Computed values

At the r2SCAN level, SrLaMgNbO6 (Pc, monoclinic) shows a density of 5.75 g/cm³, an energy above competing phases of -8 meV/atom and a cohesive energy of 6.42 eV/atom. According to r2SCAN, elemental manganese (Im-3m, cubic) has a calculated band gap of 0.0 eV. In experiments on Mn (β, P4132), the band gap is 0 eV (metallic, no gap).